DFT results

## calcite LuBO3 (R-3c)
Boltzmann equation in r²SCAN results
ratio of coherence conductivity κc to total lattice thermal conductivity κL at 300 K (BTE with the r2SCAN functional): 2.55 %
highest-to-lowest directional ratio of lattice thermal conductivity κl at 300 K obtained by solving the BTE with r2SCAN force constants: 1.09
minimum principal component of κph(300 K) from the BTE at the r²SCAN level: 8.61 W/mK
mean relative phonon linewidth at 300 K (r2SCAN): 1.7 %
average lattice thermal conductivity at 300 K (r2SCAN): 8.87 W/mK

## Co3InSnS2 (R-3m)
Boltzmann equation in r²SCAN results
ratio of coherence conductivity κc to total lattice thermal conductivity κL at 300 K (BTE with the r2SCAN functional): 2.61 %
highest-to-lowest directional ratio of lattice thermal conductivity κl at 300 K obtained by solving the BTE with r2SCAN force constants: 1.71
minimum principal component of κph(300 K) from the BTE at the r²SCAN level: 3.85 W/mK
mean relative phonon linewidth at 300 K (BTE, r2SCAN): 1.53 %
average lattice thermal conductivity at 300 K from the Boltzmann transport equation with r2SCAN: 5.68 W/mK

## tetragonal SnGa4Sb2Se (I-42m)
Boltzmann equation in r²SCAN+rVV10 results
ratio of coherence conductivity κc to total lattice thermal conductivity κL at 300 K (BTE with the r2SCAN functional): 0.88 %
highest-to-lowest directional ratio of lattice thermal conductivity κl at 300 K obtained by solving the BTE with r2SCAN force constants: 1.21
minimum principal component of κph(300 K) from the BTE at the r²SCAN level: 9.62 W/mK
mean relative phonon linewidth at 300 K (BTE, r2SCAN): 0.77 %
r²SCAN+rVV10 κl,avg at T = 300 K: 10.98 W/mK

## triclinic In3CuSe5 (P1)
Boltzmann equation in r²SCAN+rVV10 results
ratio of coherence conductivity κc to total lattice thermal conductivity κL at 300 K (BTE with the r2SCAN functional): 3.00 %
highest-to-lowest directional ratio of lattice thermal conductivity κl at 300 K obtained by solving the BTE with r2SCAN force constants: 1.20
minimum principal component of κph(300 K) from the BTE at the r²SCAN level: 3.00 W/mK
mean relative phonon linewidth at 300 K (BTE, r2SCAN): 1.90 %
r²SCAN+rVV10 κl,avg at T = 300 K: 3.26 W/mK

## monoclinic NbLaO4
Boltzmann equation in r²SCAN results
ratio of coherence conductivity κc to total lattice thermal conductivity κL at 300 K (BTE with the r2SCAN functional): 16.14 %
highest-to-lowest directional ratio of lattice thermal conductivity κl at 300 K obtained by solving the BTE with r2SCAN force constants: 1.45
minimum principal component of κph(300 K) from the BTE at the r²SCAN level: 2.23 W/mK
mean relative phonon linewidth at 300 K (BTE, r2SCAN): 3.34 %
average lattice thermal conductivity at 300 K (r2SCAN): 2.7 W/mK

## orthorhombic AlLa3O6 (Cmc21)
Boltzmann equation in r²SCAN results
ratio of coherence conductivity κc to total lattice thermal conductivity κL at 300 K (BTE with the r2SCAN functional): 12.46 %
highest-to-lowest directional ratio of lattice thermal conductivity κl at 300 K obtained by solving the BTE with r2SCAN force constants: 1.79
minimum principal component of κph(300 K) from the BTE at the r²SCAN level: 2.29 W/mK
mean relative phonon linewidth at 300 K (BTE, r2SCAN): 2.52 %
average lattice thermal conductivity at 300 K (r2SCAN): 3.1 W/mK

## chalcopyrite ZnGeSb2 (I-42d)
Boltzmann equation in r²SCAN+rVV10 results
ratio of coherence conductivity κc to total lattice thermal conductivity κL at 300 K (BTE with the r2SCAN functional): 0.84 %
highest-to-lowest directional ratio of lattice thermal conductivity κl at 300 K obtained by solving the BTE with r2SCAN force constants: 1.04
minimum principal component of κph(300 K) from the BTE at the r²SCAN level: 16.29 W/mK
mean relative phonon linewidth at 300 K (BTE, r2SCAN): 0.63 %
r²SCAN+rVV10 κl,avg at T = 300 K: 16.71 W/mK

## CuB3SeS3 (C2/m)
Boltzmann equation in r²SCAN results
ratio of coherence conductivity κc to total lattice thermal conductivity κL at 300 K (BTE with the r2SCAN functional): 9.36 %
r2SCAN anisotropy ratio (max/min) of the lattice thermal conductivity κL at 300 K: 4.6
lowest directional κL at 300 K (r2SCAN): 1.20 W/mK
mean relative phonon linewidth at 300 K (r2SCAN): 4.4 %
average lattice thermal conductivity at 300 K from the Boltzmann transport equation with r2SCAN: 3.15 W/mK

## DySi3O (P-3m1)
Boltzmann equation in r²SCAN+rVV10 results
ratio of coherence conductivity κc to total lattice thermal conductivity κL at 300 K (BTE with the r2SCAN functional): 2.77 %
average frequency-normalised phonon broadening at 300 K from r2SCAN including dispersion interactions: 0.8 %
average lattice thermal conductivity at 300 K from the Boltzmann transport equation with r2SCAN: 17.73 W/mK

## orthorhombic BeLi2SiO4 (C2221)
Boltzmann equation in r²SCAN results
ratio of coherence conductivity κc to total lattice thermal conductivity κL at 300 K (BTE with the r2SCAN functional): 4.43 %
highest-to-lowest directional ratio of lattice thermal conductivity κl at 300 K obtained by solving the BTE with r2SCAN force constants: 1.36
minimum principal component of κph(300 K) from the BTE at the r²SCAN level: 12.60 W/mK
mean relative phonon linewidth at 300 K (BTE, r2SCAN): 1.82 %
average lattice thermal conductivity at 300 K (r2SCAN): 14.4 W/mK

## tetragonal PdNd2BaO5 (P4/mbm)
Boltzmann equation in r²SCAN results
ratio of coherence conductivity κc to total lattice thermal conductivity κL at 300 K (BTE with the r2SCAN functional): 13.57 %
highest-to-lowest directional ratio of lattice thermal conductivity κl at 300 K obtained by solving the BTE with r2SCAN force constants: 1.08
lowest directional κL at 300 K (r2SCAN): 3.00 W/mK
mean relative phonon linewidth at 300 K (BTE, r2SCAN): 2.77 %
average lattice thermal conductivity at 300 K from the Boltzmann transport equation with r2SCAN: 3.05 W/mK

## BaBe8As2P4 (Immm)
Boltzmann equation in r²SCAN+rVV10 results
ratio of coherence conductivity κc to total lattice thermal conductivity κL at 300 K (BTE with the r2SCAN functional): 1.97 %
average frequency-normalised phonon broadening at 300 K from r2SCAN including dispersion interactions: 1.2 %

## orthorhombic ZnMg2Se2S (Cmc21)
Boltzmann equation in r²SCAN results
ratio of coherence conductivity κc to total lattice thermal conductivity κL at 300 K (BTE with the r2SCAN functional): 1.27 %
highest-to-lowest directional ratio of lattice thermal conductivity κl at 300 K obtained by solving the BTE with r2SCAN force constants: 1.13
minimum principal component of κph(300 K) from the BTE at the r²SCAN level: 9.84 W/mK
mean relative phonon linewidth at 300 K (BTE, r2SCAN): 1.10 %
average lattice thermal conductivity at 300 K (r2SCAN): 10.6 W/mK

## tetragonal NbSiO4 (I41/amd)
Boltzmann equation in r²SCAN results
ratio of coherence conductivity κc to total lattice thermal conductivity κL at 300 K (BTE with the r2SCAN functional): 2.00 %
mean relative phonon linewidth at 300 K (r2SCAN): 1.1 %

## Ga2Te3 (Cc)
Boltzmann equation in r²SCAN+rVV10 results
ratio of coherence conductivity κc to total lattice thermal conductivity κL at 300 K (BTE with the r2SCAN functional): 1.86 %
highest-to-lowest directional ratio of lattice thermal conductivity κl at 300 K obtained by solving the BTE with r2SCAN force constants: 1.44
minimum principal component of κph(300 K) from the BTE at the r²SCAN level: 2.60 W/mK
mean relative phonon linewidth at 300 K (BTE, r2SCAN): 1.07 %
average lattice thermal conductivity at 300 K from the Boltzmann transport equation with r2SCAN: 3.24 W/mK
lab value: Ga2Te3 (sphalerite, F-43m): thermal conductivity = 1.4 W/(m K) (approximate)

## monoclinic TaAlZn2N4 (Pc)
Boltzmann equation in r²SCAN results
ratio of coherence conductivity κc to total lattice thermal conductivity κL at 300 K (BTE with the r2SCAN functional): 0.42 %
highest-to-lowest directional ratio of lattice thermal conductivity κl at 300 K obtained by solving the BTE with r2SCAN force constants: 1.02
minimum principal component of κph(300 K) from the BTE at the r²SCAN level: 39.24 W/mK
mean relative phonon linewidth at 300 K (BTE, r2SCAN): 1.01 %
average lattice thermal conductivity at 300 K (r2SCAN): 39.8 W/mK

## Lu3TaO7 (C2221)
Boltzmann equation in r²SCAN results
ratio of coherence conductivity κc to total lattice thermal conductivity κL at 300 K (BTE with the r2SCAN functional): 29.54 %
highest-to-lowest directional ratio of lattice thermal conductivity κl at 300 K obtained by solving the BTE with r2SCAN force constants: 1.46
minimum principal component of κph(300 K) from the BTE at the r²SCAN level: 1.81 W/mK
mean relative phonon linewidth at 300 K (BTE, r2SCAN): 4.33 %
average lattice thermal conductivity at 300 K from the Boltzmann transport equation with r2SCAN: 2.15 W/mK

## BeB2O4 (Pna21)
Boltzmann equation in r²SCAN results
ratio of coherence conductivity κc to total lattice thermal conductivity κL at 300 K (BTE with the r2SCAN functional): 0.41 %
highest-to-lowest directional ratio of lattice thermal conductivity κl at 300 K obtained by solving the BTE with r2SCAN force constants: 1.67
minimum principal component of κph(300 K) from the BTE at the r²SCAN level: 81.30 W/mK
mean relative phonon linewidth at 300 K (BTE, r2SCAN): 0.23 %
average lattice thermal conductivity at 300 K (r2SCAN): 105.5 W/mK

## rhombohedral Hf7Ba2O16 (R-3)
Boltzmann equation in r²SCAN results
ratio of coherence conductivity κc to total lattice thermal conductivity κL at 300 K (BTE with the r2SCAN functional): 13.99 %
highest-to-lowest directional ratio of lattice thermal conductivity κl at 300 K obtained by solving the BTE with r2SCAN force constants: 1.56
minimum principal component of κph(300 K) from the BTE at the r²SCAN level: 3.93 W/mK
mean relative phonon linewidth at 300 K (r2SCAN): 2.7 %
average lattice thermal conductivity at 300 K from the Boltzmann transport equation with r2SCAN: 4.67 W/mK

## orthorhombic SiTe (Cmc21)
Boltzmann equation in r²SCAN+rVV10 results
ratio of coherence conductivity κc to total lattice thermal conductivity κL at 300 K (BTE with the r2SCAN functional): 0.25 %
highest-to-lowest directional ratio of lattice thermal conductivity κl at 300 K obtained by solving the BTE with r2SCAN force constants: 8.82
minimum principal component of κph(300 K) from the BTE at the r²SCAN level: 1.58 W/mK
mean relative phonon linewidth at 300 K (BTE, r2SCAN): 0.77 %
average lattice thermal conductivity at 300 K from the Boltzmann transport equation with r2SCAN: 9.58 W/mK
average κ_lat (r2SCAN+vdW, 300 K, grain size 20 nm): 3.79 W/mK

## orthorhombic Zn2MgO3 (Immm)
Boltzmann equation in r²SCAN results
ratio of coherence conductivity κc to total lattice thermal conductivity κL at 300 K (BTE with the r2SCAN functional): 5.17 %
highest-to-lowest directional ratio of lattice thermal conductivity κl at 300 K obtained by solving the BTE with r2SCAN force constants: 1.16
minimum principal component of κph(300 K) from the BTE at the r²SCAN level: 10.61 W/mK
mean relative phonon linewidth at 300 K (BTE, r2SCAN): 3.79 %
average lattice thermal conductivity at 300 K from the Boltzmann transport equation with r2SCAN: 11.19 W/mK
average lattice thermal conductivity at 300 K for a grain size of 20 nm (r2SCAN): 3.9 W/mK

## tetragonal Ga4GeSb2Se (I-42m)
Boltzmann equation in r²SCAN+rVV10 results
ratio of coherence conductivity κc to total lattice thermal conductivity κL at 300 K (BTE with the r2SCAN functional): 1.15 %
highest-to-lowest directional ratio of lattice thermal conductivity κl at 300 K obtained by solving the BTE with r2SCAN force constants: 1.10
minimum principal component of κph(300 K) from the BTE at the r²SCAN level: 9.36 W/mK
mean relative phonon linewidth at 300 K (BTE, r2SCAN): 0.86 %
r²SCAN+rVV10 κl,avg at T = 300 K: 9.97 W/mK

## fergusonite NbGdO4
Boltzmann equation in r²SCAN results
ratio of coherence conductivity κc to total lattice thermal conductivity κL at 300 K (BTE with the r2SCAN functional): 8.27 %
mean relative phonon linewidth at 300 K (r2SCAN): 2.4 %

## Ge
Boltzmann equation in r²SCAN results
ratio of coherence conductivity κc to total lattice thermal conductivity κL at 300 K (BTE with the r2SCAN functional): 0.51 %
highest-to-lowest directional ratio of lattice thermal conductivity κl at 300 K obtained by solving the BTE with r2SCAN force constants: 1.00
minimum principal component of κph(300 K) from the BTE at the r²SCAN level: 62.39 W/mK
mean relative phonon linewidth at 300 K (r2SCAN): 0.4 %
average lattice thermal conductivity at 300 K from the Boltzmann transport equation with r2SCAN: 62.39 W/mK
lab value: thermal conductivity = 59 W/(m K) (diamond, 298 K)